Simulation summary

ωB97X-D3(BJ) gives the gas-phase ligand exchange Cu(dmap)2 + SiH(CH3)3 → CuH(dmap) + Si(CH3)3(OCH(CH2N(CH3)2)(CH3)) (dmap: 1-dimethylamino-2-propoxide) a length of the first reactant's copper–oxygen bond undergoing reaction of 1.88 angstrom, a Mayer bond order of the reacting Cu-O bond in the first reactant of 1.17, an atomic charge of Cu in the first reactant from Hirshfeld population analysis of 0.57 e, a second reactant's reacting Si–H bond length of 1.49 angstrom, a Mayer bond order in reactant 2 of the Si–H bond involved in the reaction of 0.94 and a Hirshfeld charge at the Si center of the second reactant of 0.36 e.
ωB97X-D3(BJ) gives the reactant complex of the gas-phase silylation Cu(acac)2 + SiH2Cl2 → Cu(SiHCl2)(acac) + Hacac (doublet; Hacac: acetylacetone (enol), acac: acetylacetonate) a r_Cu–O (bond cleaved in the reaction) of 1.93 angstrom, a MBO(Cu–O) for the bond broken during the reaction of 1.16, a r_H–Si (bond cleaved in the reaction) of 1.47 angstrom, a MBO(H–Si) for the bond broken during the reaction of 0.94, a copper–silicon distance for the bond that the reaction forms of 3.63 angstrom and a Mayer bond order for the copper–silicon bond established in the course of the reaction of 0.00.